[DFT (PBEsol)] α-TiO [C2/m]: mean density of states in a window of roughly ±0.2 eV centred on EF = 0.391 states/eV per atom
[DFT (PBEsol)] delafossite PdCoO2 [R-3m], (11-20) surface, 5.6 Å film: mean density of states in a window of roughly ±0.2 eV centred on EF = 0.697 states/eV per atom
[PBE+D3(BJ)] 2H-niobium disulphide [No. 194], 2D sheet, 2-layer slab: mean density of states in a window of roughly ±0.2 eV centred on EF = 0.853 states/eV per atom
[DFT (PBE)] ordered Zr0.5Ti0.5Si [No. 31]: mean density of states in a window of roughly ±0.2 eV centred on EF = 0.308 states/eV per atom, arithmetic mean of the Voigt and Reuss shear moduli = 94.24 GPa, Young's modulus E in the Hill approximation = 231.9 GPa
[r2SCAN meta-GGA] rutile molybdenum(IV) oxide, (001) slab, film thickness 4.0 Å: mean density of states in a window of roughly ±0.2 eV centred on EF = 0.260 states/eV per atom
[DFT (PBE)] Fe-Cu compound FeCu3 [No. 123], (110) slab, film thickness 7.2 Å: mean density of states in a window of roughly ±0.2 eV centred on EF = 0.626 states/eV per atom, degree of spin polarisation around EF = -54.57 %, largest atomic spin magnetic moment = 2.905 μ_B
[DFT (PBEsol)] epsilon-Cu3Sn [Pmmn], (100) surface, 8.5 Å film: mean density of states in a window of roughly ±0.2 eV centred on EF = 0.268 states/eV per atom
[DFT (PBE)] metallic rhodium, thin film exposing the (11-20) face, thickness t ≈ 8 Å: mean density of states in a window of roughly ±0.2 eV centred on EF = 1.636 states/eV per atom
[DFT (PBEsol)] Ti4CN [No. 119], (100) slab, film thickness 8.3 Å: mean density of states in a window of roughly ±0.2 eV centred on EF = 0.564 states/eV per atom
[RPBE] SrHg [Pm-3m]: mean density of states in a window of roughly ±0.2 eV centred on EF = 0.596 states/eV per atom
[DFT (PBE)] ZrTi2N3 (zirconium titanium nitride) [No. 164]: mean density of states in a window of roughly ±0.2 eV centred on EF = 0.374 states/eV per atom
[PBE+D3(BJ)] RuOCl2 [Immm], sheet, 2 layers: mean density of states in a window of roughly ±0.2 eV centred on EF = 0.252 states/eV per atom
[r2SCAN+D3(BJ)] Li-Au-Ga compound Li2AuGa [No. 216], (110) slab, film thickness 4.4 Å: mean density of states in a window of roughly ±0.2 eV centred on EF = 0.235 states/eV per atom
[DFT (PBEsol)] WTiC2 [R-3m], (10-10) surface, 3.5 Å film: mean density of states in a window of roughly ±0.2 eV centred on EF = 0.545 states/eV per atom
[BLYP] CaZrNP [No. 160]: mean density of states in a window of roughly ±0.2 eV centred on EF = 0.155 states/eV per atom, average vF = 5.108 10⁵ m/s
[DFT (PBEsol)] Ag-Cu-In compound Ag2CuIn [No. 156], (11-20) slab, film thickness 4.5 Å (remark: doubtful): mean density of states in a window of roughly ±0.2 eV centred on EF = 0.442 states/eV per atom
[DFT (PBE)] NbMnN (niobium manganese nitride) [No. 109], (110) slab, film thickness 7.4 Å: mean density of states in a window of roughly ±0.2 eV centred on EF = 0.685 states/eV per atom, degree of spin polarisation around EF = -7.83 %
[optB86b-vdW] ZrGeSb [P4/nmm]: mean density of states in a window of roughly ±0.2 eV centred on EF = 0.344 states/eV per atom
[DFT (PBEsol)] TiPdSi2 (titanium palladium silicide) [No. 11], (010) slab, film thickness 7.1 Å: mean density of states in a window of roughly ±0.2 eV centred on EF = 0.650 states/eV per atom
[DFT (PBEsol)] HfMoN2 [P-6m2], (11-20) surface, 5.9 Å film: mean density of states in a window of roughly ±0.2 eV centred on EF = 0.649 states/eV per atom
[DFT (PBEsol)] Nb2CN [Imm2], (100) surface, 7.6 Å film: mean density of states in a window of roughly ±0.2 eV centred on EF = 0.728 states/eV per atom
[DFT-LDA] Cu2Sb-type MnAlGe [P4/nmm], (100) surface, 9.6 Å film: mean density of states in a window of roughly ±0.2 eV centred on EF = 0.550 states/eV per atom, degree of spin polarisation around EF = -15.48 %, largest atomic spin magnetic moment = 3.033 μ_B
[DFT (PBEsol)] PtPdSi2 (platinum palladium silicide) [No. 31]: mean density of states in a window of roughly ±0.2 eV centred on EF = 0.256 states/eV per atom
[DFT (PBEsol)] RuIrSi2 (ruthenium iridium silicide) [No. 123]: mean density of states in a window of roughly ±0.2 eV centred on EF = 0.659 states/eV per atom, average vF = 3.476 10⁵ m/s